Calculated properties

monoclinic HfO2 in P21/c, Sn on Hf's site next to W on Hf's site, charge -2, spin 1, about C1 symmetry; DD-PBE0 on HSE06 geometries; summed spin population Σρ(Hf) 0.07 electrons; summed spin population Σρ(O) 0.45 electrons; summed spin population Σρ(Sn) 0.00 electrons; summed spin population Σρ(W) 1.48 electrons